First-principles data

formula, space group, system, theory, remark, result
m-hafnium oxide, -, "substitutional Si impurity at the Hf site adjacent to a substitutional Sn impurity at the Hf site (Si_Hf–Sn_Hf), in its lowest form at each charge", r²SCAN, its two charges lie on unlike sites or axes; not checked against measurements, "E(0/2−) - E_VBM 3.50 eV; pressure coefficient of the (0/-2) transition level relative to the valence band maximum 39 meV/GPa; pressure coefficient of the (0/-2) transition level relative to the conduction band, as depth below the CBM -34 meV/GPa"
MgZnO₂, Pmc2₁, "substitutional H impurity at the O site (H_O), an ordered alloy, on the 2a site with 2 Mg + 2 Zn neighbours at a mean 1.98 Å", HSE06 + a hydrogenic model with r2SCAN's band mass, the host's gap may be too narrow; this method missed its lab check, E(1+/0) - E_VBM 3.78 eV; E_CBM - E(1+/0) 0.08 eV
α-Al2O3, R-3c, "F on O's site next to a vacancy of O, net spin 0 μB at charge +3 and 1 μB at charge +2, in a metastable form at charge +3", DD-r2SCAN, the pair isn't bound at some charges, E(3+/2+) - E_VBM 4.11 eV; E_CBM - E(3+/2+) 6.04 eV
beta-silicon nitride, -, "substitutional Mg impurity at the Si site adjacent to a substitutional Ti impurity at the Si site (Mg_Si–Ti_Si), in its lowest form at each charge", HSE, not checked against measurements, "E(1−/2−) - E_VBM 1.32 eV; pressure coefficient of the (-1/-2) transition level relative to the valence band maximum 1 meV/GPa; pressure coefficient of the (-1/-2) transition level relative to the conduction band, as depth below the CBM 13 meV/GPa"
Zn₄SeS₃, P4̄3m, "substitutional N impurity at the S site (N_S), an ordered alloy", HSE06 + a hydrogenic model with r2SCAN's band mass, not converged with the cell's size; the host's gap may be too narrow; not checked against measurements, E(0/1−) - E_VBM 0.15 eV; E_CBM - E(0/1−) 2.88 eV
single Sc impurity atom in amorphous BN with sp² bonding, -, mean over cells' lowest sites, PBEsol on r2SCAN geometries, not checked against measurements; the glass is a bond-switching model; charge or spin leaves the guest in some cells; the guest binds to a flaw of the glass in some cells; this method may prefer other sites; inside a band, E(3+/2+) - E_VBM -1.03 eV
Ga₃AlP₄, P4̄3m, "substitutional Sn impurity at the Al site (Sn_Al), an ordered alloy", DD-RSH-CAM + a hydrogenic model with r2SCAN's band mass, this method missed its lab check, E(1+/0) - E_VBM 2.33 eV; E_CBM - E(1+/0) 0.04 eV
cubic dysprosium oxide, -, "substitutional Cr impurity at the Dy site (Cr_Dy), on the 8a site with 6 O neighbours at a mean 2.28 Å", r2SCAN with HSE06 band edges, less sure for a partly filled d or f shell; the host's gap may be too narrow; this method missed its lab check, E(2+/1+) - E_VBM 1.06 eV; E_CBM - E(2+/1+) 4.39 eV; E(1+/0) - E_VBM 1.80 eV; E_CBM - E(1+/0) 3.65 eV; E(0/1−) - E_VBM 4.61 eV; E_CBM - E(0/1−) 0.85 eV
Ta3N5, Cmcm, "Cd on Ta's site, on the 8f site with 6 N neighbours at a mean 2.09 Å", r2SCAN with HSE06 band edges, -, E(3+/0) - E_VBM 0.99 eV; E_CBM - E(3+/0) 1.28 eV
MgO, Fm-3m, "Re on Mg's site, net spin 2 μB at charge +1 and 1 μB at charge 0", HISS, this method missed its lab check, E(1+/0) - E_VBM 5.31 eV; E_CBM - E(1+/0) 2.50 eV
hafnium silicate, I4₁/amd, substitutional Re impurity at the Hf site (Re_Hf), HSE, "spin-orbit coupling matters here, and is left out; less sure for a partly filled d or f shell; the carriers may be the host's own; a charge may not be stable; the host's gap may be too narrow", E(2−/3−) - E_VBM 6.77 eV; E_CBM - E(2−/3−) 0.48 eV
w-aluminum nitride, -, "substitutional O impurity at the N site adjacent to a substitutional Zr impurity at the Al site (O_N–Zr_Al), in its lowest form at each charge", DD-r2SCAN, the spin is unsure; not checked against measurements, "E(1+/0) - E_VBM 4.94 eV; pressure coefficient of the (+1/0) transition level relative to the valence band maximum 6 meV/GPa; pressure coefficient of the (+1/0) transition level relative to the conduction band, as depth below the CBM 38 meV/GPa"
MgZn₃Se₄, P4̄3m, "interstitial Au atom (Auᵢ), an ordered alloy", HSE, "a lower state may be missing; spin-orbit coupling matters here, and is left out; less sure for a partly filled d or f shell; the host's gap may be too narrow; this method missed its lab check", E(1+/1−) - E_VBM 2.52 eV; E_CBM - E(1+/1−) 0.12 eV
Cr on Mo's site beside an adatom of H in free-standing monolayer 2H-MoTe2, -, -, r2SCAN+rVV10, the same atoms are lower as another defect; such values missed their lab check, E(1−/2−) - E_VBM 1.50 eV; E_CBM - E(1−/2−) -0.33 eV; ε(-1/-2) − E_vac -3.58 eV
interstitially incorporated Ni in amorphous Nb₂O₅, -, mean over cells' lowest sites, r²SCAN, not checked against measurements; a learned potential made the glass; charge or spin leaves the guest in some cells; an electronic state is unsure, E(1+/0) - E_VBM 2.83 eV
interstitially incorporated Rh in amorphous GeSe₂, -, mean over cells' lowest sites, HSE06 on r2SCAN geometries, not checked against measurements; a learned potential made the glass; the guest binds to a flaw of the glass in some cells; an electronic state is unsure, E(1+/0) - E_VBM 0.91 eV; E(0/1−) - E_VBM 1.04 eV